Relaxed structures from a DFT study of a neutral S atom on Si's site in clean Si(001)-2×1, with its top layer of Ge

They can include metastable forms and reference structures, such as a clean host or a free molecule. Learned potentials proposed many of the starting structures, and made any amorphous part.

A slab (Ge16H32SSi207), relaxed in r2SCAN+rVV10 with the first 64 atoms held:
256
Lattice="15.3748 0 0 0 15.3748 0 0 0 32.5" pbc="T T F"
H 1.133 1.922 6
H 2.711 1.922 6
H 4.977 1.922 6
H 6.554 1.922 6
H 8.82 1.922 6
H 10.398 1.922 6
H 12.664 1.922 6
H 14.242 1.922 6
H 1.133 5.766 6
H 2.711 5.766 6
H 4.977 5.766 6
H 6.554 5.766 6
H 8.82 5.766 6
H 10.398 5.766 6
H 12.664 5.766 6
H 14.242 5.766 6
H 1.133 9.609 6
H 2.711 9.609 6
H 4.977 9.609 6
H 6.554 9.609 6
H 8.82 9.609 6
H 10.398 9.609 6
H 12.664 9.609 6
H 14.242 9.609 6
H 1.133 13.453 6
H 2.711 13.453 6
H 4.977 13.453 6
H 6.554 13.453 6
H 8.82 13.453 6
H 10.398 13.453 6
H 12.664 13.453 6
H 14.242 13.453 6
Si 0 1.922 6.968
Si 3.844 1.922 6.968
Si 7.687 1.922 6.968
Si 11.531 1.922 6.968
Si 0 5.766 6.968
Si 3.844 5.766 6.968
Si 7.687 5.766 6.968
Si 11.531 5.766 6.968
Si 0 9.609 6.968
Si 3.844 9.609 6.968
Si 7.687 9.609 6.968
Si 11.531 9.609 6.968
Si 0 13.453 6.968
Si 3.844 13.453 6.968
Si 7.687 13.453 6.968
Si 11.531 13.453 6.968
Si 0 0 8.327
Si 3.844 0 8.327
Si 7.687 0 8.327
Si 11.531 0 8.327
Si 0 3.844 8.327
Si 3.844 3.844 8.327
Si 7.687 3.844 8.327
Si 11.531 3.844 8.327
Si 0 7.687 8.327
Si 3.844 7.687 8.327
Si 7.687 7.687 8.327
Si 11.531 7.687 8.327
Si 0 11.531 8.327
Si 3.844 11.531 8.327
Si 7.687 11.531 8.327
Si 11.531 11.531 8.327
Si 1.921 0 9.681
Si 5.765 0 9.687
Si 9.61 0 9.681
Si 13.453 0 9.689
Si 1.922 3.844 9.681
Si 5.766 3.843 9.687
Si 9.61 3.843 9.681
Si 13.453 3.844 9.688
Si 1.921 7.687 9.681
Si 5.765 7.687 9.686
Si 9.61 7.687 9.681
Si 13.453 7.687 9.688
Si 1.922 11.531 9.681
Si 5.766 11.532 9.686
Si 9.61 11.531 9.681
Si 13.453 11.531 9.688
Si 1.92 1.922 11.037
Si 5.766 1.922 11.048
Si 9.611 1.922 11.037
Si 1.92 5.765 11.037
Si 5.766 5.765 11.046
Si 9.611 5.766 11.037
Si 13.453 5.766 11.049
Si 1.92 9.609 11.037
Si 5.766 9.609 11.046
Si 9.611 9.609 11.036
Si 13.453 9.609 11.049
Si 1.92 13.453 11.037
Si 5.766 13.453 11.048
Si 9.611 13.453 11.037
Si 13.453 1.924 11.051
Si 13.453 13.452 11.05
Si 0.007 1.923 12.405
Si 3.836 1.921 12.399
Si 7.695 1.92 12.399
Si 11.524 1.924 12.405
Si 0.006 5.765 12.404
Si 3.837 5.764 12.399
Si 7.695 5.764 12.398
Si 11.525 5.765 12.403
Si 0.006 9.608 12.403
Si 3.837 9.61 12.398
Si 7.695 9.61 12.398
Si 11.525 9.609 12.403
Si 0.006 13.452 12.405
Si 3.836 13.455 12.399
Si 7.696 13.455 12.399
Si 11.525 13.452 12.405
Si 0.009 0 13.762
Si 3.833 0.001 13.759
Si 7.7 0 13.76
Si 11.524 0.001 13.762
Si 0.008 3.846 13.766
Si 3.829 3.843 13.757
Si 7.698 3.842 13.756
Si 11.519 3.846 13.766
Si 0.011 7.687 13.763
Si 3.834 7.687 13.755
Si 7.702 7.687 13.755
Si 11.526 7.687 13.762
Si 0.007 11.528 13.765
Si 3.829 11.533 13.756
Si 7.699 11.533 13.754
Si 11.52 11.528 13.764
Si 1.922 0.001 15.138
Si 5.766 0.001 15.094
Si 9.613 0.001 15.139
Si 13.454 0 15.103
Si 1.923 3.845 15.145
Si 5.764 3.832 15.087
Si 9.603 3.843 15.145
Si 13.451 3.842 15.105
Si 1.928 7.688 15.141
Si 5.769 7.687 15.088
Si 9.611 7.687 15.14
Si 13.456 7.687 15.105
Si 1.922 11.531 15.144
Si 5.764 11.542 15.085
Si 9.604 11.532 15.142
Si 13.451 11.53 15.105
Si 5.762 1.919 16.449
Si 5.768 5.758 16.428
Si 5.769 9.617 16.425
Si 5.763 13.456 16.447
Si 1.915 1.921 16.509
Si 9.611 1.92 16.511
Si 13.45 1.92 16.456
Si 1.92 5.773 16.515
Si 9.614 5.772 16.514
Si 13.454 5.765 16.456
Si 1.92 9.603 16.514
Si 9.617 9.604 16.51
Si 13.455 9.608 16.456
Si 1.915 13.455 16.507
Si 9.612 13.454 16.507
Si 13.45 13.453 16.454
Si 3.868 1.918 17.833
Si 7.655 1.913 17.833
Si 11.559 1.921 17.846
Si 15.342 1.917 17.844
Si 3.896 5.738 17.83
Si 7.642 5.739 17.831
Si 11.562 5.759 17.847
Si 15.346 5.763 17.847
Si 3.896 9.642 17.827
Si 7.645 9.637 17.824
Si 11.563 9.614 17.847
Si 15.348 9.609 17.848
Si 3.869 13.461 17.828
Si 7.657 13.462 17.829
Si 11.559 13.454 17.844
Si 15.341 13.456 17.842
Si 3.837 7.692 19.124
Si 7.686 7.692 19.135
Si 3.863 0 19.193
Si 11.558 -0.001 19.204
Si 3.89 3.831 19.204
Si 7.664 3.828 19.198
Si 11.591 3.839 19.211
Si 15.338 3.84 19.201
Si 11.562 7.685 19.192
Si 15.331 7.685 19.203
Si 3.89 11.548 19.198
Si 7.665 11.546 19.192
Si 11.591 11.534 19.209
Si 15.339 11.534 19.198
Si 7.627 15.373 19.202
Si 15.307 15.373 19.209
Si 1.927 3.836 20.473
Si 9.623 3.833 20.476
Si 1.931 7.683 20.484
Si 9.597 7.684 20.493
Si 1.929 11.536 20.469
Si 9.623 11.535 20.473
Si 1.9 15.37 20.47
Si 9.589 15.373 20.474
Si 5.784 3.831 20.627
S 5.759 7.695 20.578
Si 5.785 11.542 20.619
Si 5.736 15.373 20.633
Si 13.474 3.841 20.659
Si 13.436 7.685 20.661
Si 13.474 11.531 20.657
Si 13.425 15.372 20.66
Si 1.906 1.917 21.809
Si 9.595 1.915 21.817
Si 1.917 5.754 21.807
Si 9.614 5.753 21.805
Si 1.919 9.614 21.799
Si 9.617 9.614 21.805
Si 1.909 13.451 21.812
Si 9.593 13.452 21.811
Si 5.754 1.913 22.043
Si 13.457 5.765 22.049
Si 13.455 9.608 22.046
Si 5.75 13.454 22.041
Si 13.446 1.919 22.051
Si 5.769 5.673 22.107
Si 5.776 9.681 22.078
Si 13.446 13.451 22.052
Si 0.077 1.805 23.306
Si 7.749 1.781 23.303
Si 3.749 2.036 23.293
Si 11.439 2.052 23.311
Si 3.75 5.642 23.301
Si 11.446 5.642 23.3
Si 0.088 5.894 23.308
Si 7.783 5.912 23.296
Si 7.782 9.443 23.288
Si 0.089 9.485 23.3
Si 3.751 9.7 23.282
Si 11.446 9.735 23.3
Si 3.755 13.315 23.3
Si 11.433 13.324 23.303
Si 0.074 13.58 23.315
Si 7.748 13.581 23.298
Ge 10.58 0.001 24.108
Ge 8.586 3.835 24.114
Ge 2.894 7.676 24.143
Ge 10.596 7.689 24.123
Ge 0.936 11.531 24.133
Ge 8.578 11.523 24.102
Ge 2.888 15.362 24.111
Ge 0.919 3.847 24.159
Ge 0.522 0.005 24.911
Ge 3.323 3.825 24.912
Ge 10.96 3.855 24.901
Ge 0.519 7.691 24.923
Ge 8.222 7.681 24.931
Ge 3.335 11.513 24.902
Ge 10.947 11.522 24.897
Ge 8.208 15.366 24.913

A slab (Ge16H32SSi207), relaxed in r2SCAN+rVV10 with the first 64 atoms held:
256
Lattice="15.3748 0 0 0 15.3748 0 0 0 32.5" pbc="T T F"
H 1.133 1.922 6
H 2.711 1.922 6
H 4.977 1.922 6
H 6.554 1.922 6
H 8.82 1.922 6
H 10.398 1.922 6
H 12.664 1.922 6
H 14.242 1.922 6
H 1.133 5.766 6
H 2.711 5.766 6
H 4.977 5.766 6
H 6.554 5.766 6
H 8.82 5.766 6
H 10.398 5.766 6
H 12.664 5.766 6
H 14.242 5.766 6
H 1.133 9.609 6
H 2.711 9.609 6
H 4.977 9.609 6
H 6.554 9.609 6
H 8.82 9.609 6
H 10.398 9.609 6
H 12.664 9.609 6
H 14.242 9.609 6
H 1.133 13.453 6
H 2.711 13.453 6
H 4.977 13.453 6
H 6.554 13.453 6
H 8.82 13.453 6
H 10.398 13.453 6
H 12.664 13.453 6
H 14.242 13.453 6
Si 0 1.922 6.968
Si 3.844 1.922 6.968
Si 7.687 1.922 6.968
Si 11.531 1.922 6.968
Si 0 5.766 6.968
Si 3.844 5.766 6.968
Si 7.687 5.766 6.968
Si 11.531 5.766 6.968
Si 0 9.609 6.968
Si 3.844 9.609 6.968
Si 7.687 9.609 6.968
Si 11.531 9.609 6.968
Si 0 13.453 6.968
Si 3.844 13.453 6.968
Si 7.687 13.453 6.968
Si 11.531 13.453 6.968
Si 0 0 8.327
Si 3.844 0 8.327
Si 7.687 0 8.327
Si 11.531 0 8.327
Si 0 3.844 8.327
Si 3.844 3.844 8.327
Si 7.687 3.844 8.327
Si 11.531 3.844 8.327
Si 0 7.687 8.327
Si 3.844 7.687 8.327
Si 7.687 7.687 8.327
Si 11.531 7.687 8.327
Si 0 11.531 8.327
Si 3.844 11.531 8.327
Si 7.687 11.531 8.327
Si 11.531 11.531 8.327
Si 1.921 0 9.681
Si 5.766 0 9.687
Si 9.61 0 9.681
Si 13.453 0 9.689
Si 1.921 3.843 9.681
Si 5.765 3.843 9.686
Si 9.61 3.843 9.681
Si 13.453 3.844 9.688
Si 1.922 7.688 9.681
Si 5.766 7.687 9.686
Si 9.61 7.688 9.681
Si 13.453 7.687 9.688
Si 1.921 11.531 9.681
Si 5.765 11.532 9.687
Si 9.61 11.531 9.681
Si 13.453 11.531 9.688
Si 1.92 1.922 11.037
Si 5.766 1.922 11.047
Si 9.611 1.922 11.037
Si 1.92 5.766 11.036
Si 5.766 5.765 11.046
Si 9.611 5.766 11.037
Si 13.453 5.766 11.049
Si 1.92 9.609 11.037
Si 5.766 9.61 11.046
Si 9.611 9.609 11.037
Si 13.453 9.609 11.049
Si 1.92 13.453 11.037
Si 5.766 13.453 11.048
Si 9.611 13.453 11.037
Si 13.453 1.923 11.051
Si 13.453 13.451 11.051
Si 0.007 1.923 12.405
Si 3.836 1.92 12.399
Si 7.695 1.92 12.399
Si 11.525 1.923 12.405
Si 0.006 5.766 12.403
Si 3.837 5.764 12.398
Si 7.694 5.764 12.399
Si 11.525 5.766 12.403
Si 0.006 9.609 12.403
Si 3.837 9.611 12.398
Si 7.694 9.61 12.399
Si 11.525 9.609 12.404
Si 0.007 13.451 12.405
Si 3.836 13.455 12.399
Si 7.695 13.454 12.399
Si 11.525 13.451 12.405
Si 0.007 -0.001 13.762
Si 3.831 0 13.76
Si 7.698 -0.001 13.759
Si 11.522 0 13.762
Si 0.011 3.846 13.765
Si 3.832 3.842 13.755
Si 7.702 3.842 13.756
Si 11.524 3.847 13.765
Si 0.005 7.687 13.762
Si 3.829 7.688 13.755
Si 7.697 7.687 13.755
Si 11.52 7.688 13.764
Si 0.012 11.528 13.766
Si 3.833 11.533 13.756
Si 7.702 11.532 13.757
Si 11.523 11.528 13.766
Si 1.919 0 15.14
Si 5.765 0 15.095
Si 9.609 -0.001 15.138
Si 13.452 0 15.103
Si 1.927 3.843 15.143
Si 5.767 3.832 15.086
Si 9.609 3.843 15.144
Si 13.455 3.844 15.105
Si 1.92 7.688 15.14
Si 5.762 7.688 15.088
Si 9.603 7.687 15.141
Si 13.45 7.688 15.105
Si 1.928 11.532 15.145
Si 5.768 11.543 15.087
Si 9.609 11.53 15.145
Si 13.455 11.532 15.105
Si 5.768 1.919 16.447
Si 5.762 5.758 16.425
Si 5.763 9.617 16.428
Si 5.769 13.456 16.449
Si 1.919 1.921 16.508
Si 9.616 1.919 16.507
Si 13.456 1.922 16.455
Si 1.914 5.771 16.511
Si 9.611 5.771 16.515
Si 13.451 5.767 16.456
Si 1.916 9.603 16.513
Si 9.611 9.602 16.515
Si 13.452 9.61 16.456
Si 1.92 13.454 16.511
Si 9.616 13.454 16.509
Si 13.455 13.454 16.456
Si 3.874 1.913 17.83
Si 7.663 1.914 17.829
Si 11.565 1.918 17.842
Si 15.347 1.921 17.844
Si 3.887 5.738 17.825
Si 7.635 5.734 17.828
Si 11.558 5.765 17.848
Si 15.343 5.761 17.847
Si 3.889 9.636 17.83
Si 7.636 9.637 17.83
Si 11.559 9.611 17.848
Si 15.344 9.615 17.847
Si 3.876 13.462 17.833
Si 7.663 13.457 17.833
Si 11.564 13.457 17.844
Si 15.346 13.454 17.846
Si 3.845 7.684 19.134
Si 7.694 7.684 19.124
Si 3.904 0.001 19.202
Si 7.668 0 19.193
Si 11.598 0.001 19.209
Si 15.348 0.001 19.204
Si 3.867 3.829 19.193
Si 7.64 3.827 19.2
Si 11.567 3.84 19.199
Si 15.315 3.84 19.21
Si 11.575 7.689 19.203
Si 15.344 7.689 19.192
Si 3.867 11.547 19.197
Si 7.641 11.544 19.204
Si 11.568 11.535 19.201
Si 15.315 11.535 19.211
Si 1.942 0.001 20.474
Si 9.631 0.005 20.47
Si 1.908 3.84 20.474
Si 9.602 3.839 20.47
Si 1.935 7.69 20.492
Si 9.6 7.691 20.484
Si 1.908 11.541 20.476
Si 9.604 11.539 20.473
Si 5.795 0.001 20.633
Si 5.747 3.832 20.621
S 5.772 7.681 20.579
Si 5.746 11.543 20.627
Si 13.481 0.002 20.66
Si 13.432 3.843 20.658
Si 13.47 7.689 20.661
Si 13.432 11.533 20.659
Si 1.938 1.922 21.811
Si 9.623 1.924 21.812
Si 1.915 5.76 21.806
Si 9.612 5.761 21.801
Si 1.917 9.621 21.805
Si 9.614 9.62 21.805
Si 1.936 13.459 21.818
Si 9.624 13.458 21.81
Si 5.781 1.919 22.042
Si 13.451 5.766 22.047
Si 13.449 9.609 22.049
Si 5.777 13.461 22.043
Si 13.459 1.923 22.052
Si 5.754 5.691 22.084
Si 5.761 9.697 22.102
Si 13.46 13.454 22.051
Si 3.782 1.794 23.298
Si 11.458 1.794 23.314
Si 0.097 2.049 23.302
Si 7.777 2.057 23.3
Si 0.085 5.638 23.301
Si 7.78 5.671 23.286
Si 3.748 5.932 23.291
Si 11.442 5.889 23.301
Si 3.749 9.462 23.294
Si 11.442 9.48 23.307
Si 0.086 9.731 23.299
Si 7.781 9.728 23.298
Si 0.092 13.321 23.311
Si 7.78 13.337 23.294
Si 3.782 13.594 23.304
Si 11.455 13.57 23.307
Ge 8.644 0.009 24.112
Ge 10.597 3.843 24.136
Ge 2.953 3.852 24.105
Ge 0.937 7.684 24.123
Ge 8.639 7.696 24.142
Ge 2.947 11.539 24.113
Ge 0.95 15.372 24.109
Ge 10.609 11.527 24.155
Ge 3.323 0.008 24.914
Ge 0.583 3.85 24.897
Ge 8.198 3.857 24.903
Ge 3.31 7.695 24.932
Ge 11.013 7.684 24.925
Ge 0.572 11.518 24.901
Ge 8.205 11.545 24.911
Ge 11.011 15.369 24.911

A slab (Ge16H32SSi207), relaxed in r2SCAN+rVV10 with the first 64 atoms held:
256
Lattice="15.3748 0 0 0 15.3748 0 0 0 32.5" pbc="T T F"
H 1.133 1.922 6
H 2.711 1.922 6
H 4.977 1.922 6
H 6.554 1.922 6
H 8.82 1.922 6
H 10.398 1.922 6
H 12.664 1.922 6
H 14.242 1.922 6
H 1.133 5.766 6
H 2.711 5.766 6
H 4.977 5.766 6
H 6.554 5.766 6
H 8.82 5.766 6
H 10.398 5.766 6
H 12.664 5.766 6
H 14.242 5.766 6
H 1.133 9.609 6
H 2.711 9.609 6
H 4.977 9.609 6
H 6.554 9.609 6
H 8.82 9.609 6
H 10.398 9.609 6
H 12.664 9.609 6
H 14.242 9.609 6
H 1.133 13.453 6
H 2.711 13.453 6
H 4.977 13.453 6
H 6.554 13.453 6
H 8.82 13.453 6
H 10.398 13.453 6
H 12.664 13.453 6
H 14.242 13.453 6
Si 0 1.922 6.968
Si 3.844 1.922 6.968
Si 7.687 1.922 6.968
Si 11.531 1.922 6.968
Si 0 5.766 6.968
Si 3.844 5.766 6.968
Si 7.687 5.766 6.968
Si 11.531 5.766 6.968
Si 0 9.609 6.968
Si 3.844 9.609 6.968
Si 7.687 9.609 6.968
Si 11.531 9.609 6.968
Si 0 13.453 6.968
Si 3.844 13.453 6.968
Si 7.687 13.453 6.968
Si 11.531 13.453 6.968
Si 0 0 8.327
Si 3.844 0 8.327
Si 7.687 0 8.327
Si 11.531 0 8.327
Si 0 3.844 8.327
Si 3.844 3.844 8.327
Si 7.687 3.844 8.327
Si 11.531 3.844 8.327
Si 0 7.687 8.327
Si 3.844 7.687 8.327
Si 7.687 7.687 8.327
Si 11.531 7.687 8.327
Si 0 11.531 8.327
Si 3.844 11.531 8.327
Si 7.687 11.531 8.327
Si 11.531 11.531 8.327
Si 1.922 0.003 9.685
Si 5.765 0.001 9.687
Si 9.61 0.001 9.682
Si 13.454 0.001 9.687
Si 1.922 3.844 9.682
Si 5.765 3.844 9.687
Si 9.609 3.843 9.681
Si 13.453 3.844 9.687
Si 1.922 7.685 9.681
Si 5.766 7.686 9.686
Si 9.609 7.686 9.68
Si 13.453 7.686 9.686
Si 1.922 11.53 9.683
Si 5.765 11.531 9.687
Si 9.609 11.532 9.681
Si 13.453 11.531 9.687
Si 1.922 1.927 11.043
Si 5.764 1.923 11.048
Si 9.609 1.923 11.038
Si 13.454 1.923 11.048
Si 1.922 5.765 11.039
Si 5.765 5.765 11.047
Si 9.609 5.765 11.036
Si 13.454 5.765 11.047
Si 1.922 9.605 11.037
Si 5.764 9.608 11.046
Si 9.609 9.608 11.035
Si 13.454 9.607 11.045
Si 1.922 13.453 11.039
Si 5.764 13.454 11.048
Si 9.609 13.454 11.037
Si 13.455 13.454 11.048
Si 0.004 1.927 12.407
Si 3.84 1.928 12.407
Si 7.692 1.922 12.401
Si 11.526 1.923 12.401
Si 0.006 5.765 12.403
Si 3.838 5.765 12.403
Si 7.693 5.764 12.399
Si 11.525 5.764 12.4
Si 0.006 9.603 12.4
Si 3.837 9.604 12.4
Si 7.693 9.607 12.397
Si 11.525 9.608 12.397
Si 0.006 13.453 12.404
Si 3.837 13.454 12.404
Si 7.692 13.456 12.399
Si 11.526 13.456 12.399
Si 0.009 0.003 13.762
Si 3.831 0.004 13.762
Si 7.693 0.002 13.761
Si 11.52 0.003 13.761
Si 3.842 3.85 13.771
Si 7.699 3.844 13.76
Si 11.526 3.845 13.761
Si 0.007 3.85 13.77
Si 0.006 7.683 13.764
Si 3.832 7.684 13.765
Si 7.692 7.686 13.757
Si 11.519 7.686 13.757
Si 0.013 11.524 13.756
Si 3.833 11.525 13.756
Si 7.696 11.53 13.751
Si 11.527 11.531 13.752
Si 1.92 0.003 15.144
Si 5.761 0.004 15.101
Si 9.606 0.004 15.138
Si 13.452 0.004 15.098
Si 1.924 3.844 15.142
Si 9.612 3.836 15.135
Si 5.779 3.85 15.113
Si 13.449 3.852 15.115
Si 1.918 7.684 15.143
Si 5.766 7.682 15.105
Si 9.605 7.687 15.132
Si 13.445 7.683 15.102
Si 1.923 11.525 15.137
Si 5.766 11.525 15.089
Si 9.612 11.539 15.122
Si 13.457 11.525 15.093
Si 5.759 9.606 16.449
Si 5.755 13.446 16.434
Si 13.463 13.448 16.434
Si 1.923 1.927 16.513
Si 5.771 1.926 16.459
Si 9.612 1.924 16.512
Si 13.454 1.924 16.455
Si 1.92 5.763 16.512
Si 5.778 5.773 16.477
Si 9.608 5.761 16.495
Si 13.441 5.777 16.476
Si 1.919 9.605 16.509
Si 9.606 9.617 16.484
Si 13.455 9.603 16.45
Si 1.922 13.447 16.5
Si 9.609 13.452 16.497
Si 3.876 1.926 17.843
Si 7.664 1.93 17.847
Si 11.563 1.928 17.842
Si 15.345 1.927 17.844
Si 3.873 5.76 17.844
Si 15.344 5.761 17.847
Si 3.871 9.608 17.84
Si 7.664 9.641 17.823
Si 11.547 9.637 17.823
Si 15.343 9.608 17.843
Si 3.87 13.442 17.83
Si 7.646 13.446 17.809
Si 15.348 13.447 17.83
Si 11.571 13.451 17.81
Si 7.691 5.755 17.866
Si 11.526 5.758 17.863
Si 3.88 3.846 19.213
Si 7.638 3.839 19.239
Si 11.558 3.838 19.228
Si 15.304 3.846 19.214
Si 3.922 7.684 19.19
Si 7.673 7.721 19.172
Si 11.56 7.718 19.179
Si 15.323 7.684 19.197
Si 3.875 11.527 19.202
Si 7.62 11.547 19.198
Si 11.561 11.548 19.189
Si 15.309 11.532 19.197
Si 3.901 15.366 19.18
Si 7.653 15.355 19.166
Si 11.611 15.361 19.17
Si 15.35 15.369 19.187
S 9.613 7.74 20.376
Si 9.59 11.499 20.448
Si 9.635 15.254 20.392
Si 9.6 3.715 20.501
Si 1.901 3.845 20.468
Si 1.942 7.689 20.466
Si 1.899 11.526 20.462
Si 1.944 15.37 20.454
Si 13.427 11.526 20.641
Si 5.782 15.354 20.615
Si 13.483 15.364 20.632
Si 13.425 3.847 20.674
Si 5.752 3.851 20.673
Si 5.808 7.687 20.666
Si 13.44 7.685 20.67
Si 5.746 11.515 20.655
Si 9.646 1.748 21.734
Si 1.922 1.915 21.798
Si 1.922 5.768 21.807
Si 1.916 9.609 21.809
Si 9.577 9.596 21.789
Si 9.623 13.4 21.798
Si 1.92 13.452 21.797
Si 5.745 1.893 22.007
Si 13.448 1.9 22.032
Si 13.428 9.611 22.038
Si 5.757 13.45 22.026
Si 13.447 13.45 22.031
Si 5.788 5.771 22.074
Si 13.422 5.77 22.076
Si 5.786 9.599 22.059
Si 9.622 5.14 22.332
Si 7.784 1.903 23.189
Si 3.763 1.784 23.3
Si 11.432 1.757 23.252
Si 0.075 2.041 23.293
Si 0.074 5.646 23.298
Si 3.767 5.911 23.307
Si 11.414 9.394 23.259
Si 3.77 9.47 23.303
Si 7.8 9.459 23.285
Si 0.061 9.727 23.297
Si 0.074 13.319 23.295
Si 7.763 13.321 23.273
Si 3.762 13.577 23.298
Si 11.455 13.578 23.307
Si 7.736 6.018 23.416
Si 11.486 6.041 23.436
Ge 10.586 11.49 23.996
Ge 2.916 3.848 24.099
Ge 0.929 7.689 24.126
Ge 2.904 11.522 24.105
Ge 8.682 15.311 24.147
Ge 0.936 15.368 24.11
Ge 10.869 3.87 24.237
Ge 8.443 3.904 24.332
Ge 8.244 11.411 24.673
Ge 0.535 3.842 24.896
Ge 3.314 7.692 24.931
Ge 8.318 7.763 24.917
Ge 0.522 11.524 24.904
Ge 3.316 15.368 24.915
Ge 11.061 15.37 24.936
Ge 10.923 7.776 25.014
